HgCuAgGeSe4 (space group I-4), In_Hg center, 1 in every 4 substituted by DFT-LDA -> calculated HOMO-LUMO energy gap ΔEHL 0.000 eV
Mo4S5Se2Te (space group P3m1), As substituting for S (site 3 of 5), 1 in 15 by DFT-LDA -> calculated HOMO-LUMO energy gap ΔEHL 0.000 eV
Al4In2N5As (space group P3m1), Pb_In center (site 2 of 2), 1 in every 8 substituted by HSE -> calculated HOMO-LUMO energy gap ΔEHL 0.000 eV
SnGa2ZnN4 (space group Pmm2), Pb_Sn center, 1 in every 4 substituted by HISS -> calculated HOMO-LUMO energy gap ΔEHL 1.550 eV
LuVO4 (space group C2/c), Na substituting for V, 1 in 4 by GGA-PBEsol -> calculated HOMO-LUMO energy gap ΔEHL 0.634 eV
tetragonal PTO, Rh_Pb center, 1 in every 8 substituted by HSEsol -> calculated HOMO-LUMO energy gap ΔEHL 2.081 eV, total spin moment per cell 1 μB, maximum atom-resolved spin moment 0.836 μB
AlInPSb (space group Cm), V_P^0 center (site 2 of 4), 32-atom simulation cell by GGA-PBEsol -> calculated HOMO-LUMO energy gap ΔEHL 0.000 eV
InRuBa2O6 (space group Fm-3m), Sn_In center, 1 in every 4 substituted by GGA-PBEsol (remark: not the ground state) -> calculated HOMO-LUMO energy gap ΔEHL 0.000 eV
ZrHfS2Te2, Sc_Hf center in a sheet, 1 in every 6 substituted by HSE -> calculated HOMO-LUMO energy gap ΔEHL 0.000 eV
silver indium telluride (space group I-42d), Pb_In center, 1 in every 8 substituted by DFT-LDA -> calculated HOMO-LUMO energy gap ΔEHL 0.000 eV
Sn3Si3N8 (space group C2), V_N^0 center (site 1 of 4), 28-atom simulation cell by r2SCAN0 -> calculated HOMO-LUMO energy gap ΔEHL 1.858 eV, total spin moment per cell 0.999 μB, maximum atom-resolved spin moment 0.143 μB
In4P3Sb (space group P1), Sn_In center (site 1 of 8), 1 in every 16 substituted by MS1 (remark: doubtful: the moment doesn't fit the electron count, so bands are partly filled on this k-mesh) -> calculated HOMO-LUMO energy gap ΔEHL 0.000 eV